Zr2S3 (C2/m), (10-1) slab by RPBE => adsorption energy of atomic hydrogen at the GGA-RPBE level 0.55 eV, adsorption energy of OH calculated with the RPBE functional -0.767 eV, ΔE_H* − ΔE_OH* from RPBE 1.32 eV
MnP-type iridium monosilicide (Pnma), (011) slab by RPBE => adsorption energy of atomic hydrogen at the GGA-RPBE level -0.29 eV, adsorption energy of CO calculated with the RPBE functional -1.083 eV, ΔE_H* − ΔE_CO* from RPBE 0.80 eV
Sn2Rh (Fm-3m), (111) slab by RPBE => adsorption energy of atomic hydrogen at the GGA-RPBE level 0.07 eV, adsorption energy of CO calculated with the RPBE functional -0.857 eV, ΔE_H* − ΔE_CO* from RPBE 0.93 eV
In2Zr4N (I4_1/amd), (001) slab by RPBE => adsorption energy of atomic hydrogen at the GGA-RPBE level -0.056 eV
CuNi6Cr (P4/mmm), (112) slab by RPBE => adsorption energy of atomic hydrogen at the GGA-RPBE level -0.49 eV, adsorption energy of CH3 calculated with the RPBE functional 0.56 eV, ΔE_H* − ΔE_CH3* from RPBE -1.06 eV
Co5Mn (P-62m), (0001) slab by RPBE => adsorption energy of atomic hydrogen at the GGA-RPBE level -0.46 eV, adsorption energy of atomic sulfur at the GGA-RPBE level -1.935 eV, RPBE adsorption energy difference E_ads(H) − E_ads(S) 1.47 eV
Zr3Hf (P6/mmm), slab: large by RPBE (remark: −1.03 eV on another face) => adsorption energy of atomic hydrogen at the GGA-RPBE level -0.72 eV
Pd3Se8 (R-3), (10-11) surface by RPBE (remark: relaxed again to a volume 8% larger than its try's) => adsorption energy of atomic hydrogen at the GGA-RPBE level 0.05 eV, adsorption energy of atomic oxygen at the GGA-RPBE level 1.89 eV, RPBE adsorption energy difference E_ads(H) − E_ads(O) -1.83 eV
Rh2As (Fm-3m), (111) surface by RPBE => adsorption energy of atomic hydrogen at the GGA-RPBE level 0.24 eV, adsorption energy of CH3 calculated with the RPBE functional 1.02 eV, ΔE_H* − ΔE_CH3* from RPBE -0.79 eV
ZrSn2 (Fddd), (131) surface by RPBE => adsorption energy of atomic hydrogen at the GGA-RPBE level -0.24 eV, adsorption energy of atomic oxygen at the GGA-RPBE level -1.67 eV, RPBE adsorption energy difference E_ads(H) − E_ads(O) 1.43 eV
AlCoFe6 (P4/mmm), (100) slab, slab: large by RPBE => adsorption energy of atomic hydrogen at the GGA-RPBE level -0.596 eV
B20 PtAl (P213), (100) surface by RPBE => adsorption energy of atomic hydrogen at the GGA-RPBE level -0.09 eV, adsorption energy of atomic sulfur at the GGA-RPBE level -0.792 eV, RPBE adsorption energy difference E_ads(H) − E_ads(S) 0.70 eV
Ga2NiY (Cmcm), (010) slab by RPBE => adsorption energy of atomic hydrogen at the GGA-RPBE level -0.28 eV, adsorption energy of atomic sulfur at the GGA-RPBE level -2.14 eV, RPBE adsorption energy difference E_ads(H) − E_ads(S) 1.87 eV
Ga4Pt2Na (Pnma), (101) slab by RPBE => adsorption energy of atomic hydrogen at the GGA-RPBE level 0.069 eV, adsorption energy of CO calculated with the RPBE functional -0.54 eV, ΔE_H* − ΔE_CO* from RPBE 0.61 eV
InRh2Ba2 (C2/c), (11-1) slab by RPBE (remark: relaxed again to a volume 8% larger than its try's) => adsorption energy of atomic hydrogen at the GGA-RPBE level -0.66 eV, adsorption energy of OH calculated with the RPBE functional -1.37 eV, ΔE_H* − ΔE_OH* from RPBE 0.71 eV
Ti2Ge (P-62m), (11-21) slab by RPBE => adsorption energy of atomic hydrogen at the GGA-RPBE level -1.22 eV, adsorption energy of atomic nitrogen at the GGA-RPBE level -2.91 eV, RPBE adsorption energy difference E_ads(H) − E_ads(N) 1.686 eV